First-principles data

compound  symmetry  case  functional  result
orthorhombic AgO<sub>2</sub>  Cmcm  -  vdW-DF  density of states within about 0.2 eV of the Fermi level 0.808 states/eV per atom
anti-rutile dititanium nitride  -  -  LAK  density of states within about 0.2 eV of the Fermi level 0.431 states/eV per atom
hexagonal TaMn<sub>2</sub>B<sub>6</sub>  P6/mmm  -  DFT (PBEsol)  density of states within about 0.2 eV of the Fermi level 0.291 states/eV per atom; spin polarisation near the Fermi level -32.46 %; largest spin moment on one atom 1.684 μB
In2CuSn  C2/m  at 0.5 GPa  DFT (PBEsol)  density of states within about 0.2 eV of the Fermi level 0.387 states/eV per atom; mean Fermi velocity 11.14 10⁵ m/s
FeCo2Ni2  I4/mmm  -  DFT (PBE)  density of states within about 0.2 eV of the Fermi level 1.137 states/eV per atom; spin polarisation near the Fermi level -70.64 %; largest spin moment on one atom 2.577 μB
trigonal AlB<sub>3</sub>N<sub>3</sub>As  P3m1  under an applied pressure of 1 GPa  DFT-LDA  density of states within about 0.2 eV of the Fermi level 0.224 states/eV per atom
hexagonal WZrS<sub>2</sub>Te<sub>2</sub>  P-6m2  under biaxial strain of +0.5% in the (0001) plane  DFT-LDA  density of states within about 0.2 eV of the Fermi level 0.402 states/eV per atom
orthorhombic ZrTiSi<sub>4</sub>  F222  [100], [010] shear strain component = +3%  DFT (PBEsol)  density of states within about 0.2 eV of the Fermi level 0.352 states/eV per atom; energy relative to the unstrained cell 4.406 meV/atom; shear stress 3.126 GPa
monoclinic Pt<sub>2</sub>CuAl<sub>5</sub>  Pm  -  TPSS  density of states within about 0.2 eV of the Fermi level 0.300 states/eV per atom
trigonal CuHfN<sub>2</sub>  P3m1  -1.5% uniaxial strain parallel to [0001]  rSCAN  density of states within about 0.2 eV of the Fermi level 0.819 states/eV per atom; mean Fermi velocity 2.630 10⁵ m/s
monoclinic ZrW<sub>2</sub>Mo  P2/m  [001], [010] shear strain component = +4.5%  PW91  density of states within about 0.2 eV of the Fermi level 0.783 states/eV per atom; mean Fermi velocity 4.948 10⁵ m/s; energy relative to the unstrained cell 7.984 meV/atom; shear stress 3.294 GPa
titanium(III) nitride  -  +2% uniaxial strain parallel to [001]  PW91  density of states within about 0.2 eV of the Fermi level 0.438 states/eV per atom; mean Fermi velocity 6.810 10⁵ m/s; energy relative to the unstrained cell 5.742 meV/atom; uniaxial stress, positive in tension 9.448 GPa